Computed values

Within r²SCAN, Fe<sub>6</sub>Sr<sub>4</sub>PoO<sub>12</sub>Te (space group I4mm, No. 107) is found to have a site magnetic moment (max.) of 3.47 μ_B, a μ_0M_s of 0.00 T and a ferromagnetic stabilization energy relative to the lowest competing magnetic order of -484 meV per magnetic atom.